Compound & Symmetry & Theory & Result \\
\hline
KBiP4O12 & P21/c & DFT-HSE06 & calculated least direct gap 6.61 eV; calculated band gap with spin-orbit coupling 5.32 eV; calculated least direct gap with spin-orbit coupling 5.34 eV \\
Rb$_{4}$AuICl$_{2}$ & P2/m & DFT-HSE06 & calculated least direct gap 3.82 eV; calculated band gap with spin-orbit coupling 3.75 eV; calculated least direct gap with spin-orbit coupling 3.75 eV \\
Rb$_{2}$CoH$_{5}$ & P4/mmm & DFT-HSE06 & calculated least direct gap 3.12 eV; calculated band gap with spin-orbit coupling 3.08 eV \\
Zn$_{2}$MnTaO$_{6}$ & P1 & DFT-HSE06 & calculated least direct gap 2.99 eV; calculated band gap with spin-orbit coupling 2.73 eV \\
CsPbBO$_{3}$ & P2$_{1}$3 & DFT-r2SCAN & calculated least direct gap 4.21 eV; calculated band gap with spin-orbit coupling 3.76 eV \\
Sr$_{3}$TeSe$_{2}$ & P$\bar{3}$m1 & DFT-HSE06 & calculated least direct gap 3.17 eV; calculated band gap with spin-orbit coupling 2.27 eV; calculated least direct gap with spin-orbit coupling 3.06 eV \\
ordered AgGaTe$_{0.5}$S$_{1.5}$ & C2 & GW (G0W0@r2SCAN) & calculated least direct gap 2.00 eV; quasiparticle weight at valence top 0.77; quasiparticle weight at conduction bottom 0.80; calculated band gap with spin-orbit coupling 1.97 eV; calculated least direct gap with spin-orbit coupling 1.97 eV \\
Ca$_{3}$NiCl$_{8}$ & R$\bar{3}$m & DFT-HSE06 & calculated least direct gap 4.53 eV \\